PBEsol run on ZrIr2Cu (P4/mmm) (remark: without LO-TO splitting) finished: highest phonon wavenumber at q = 0 (without LO–TO splitting) = 224 cm^-1